Simulation summary

[r2SCAN+rVV10] CoIn2 (Fddd) (remark: the magnetic order is undecided): net moment = 0.00 μB/atom
[DFT-r2SCAN] Ni₁₃Fe₃ (Im-3m, no. 229): net moment = 1.16 μB/atom
[HSE06+D3] chalcopyrite CaGeN₂: net moment = 0.00 μB/atom
[DFT-r2SCAN] Al₂BeSiN₄ (Pc, no. 7): net moment = 0.00 μB/atom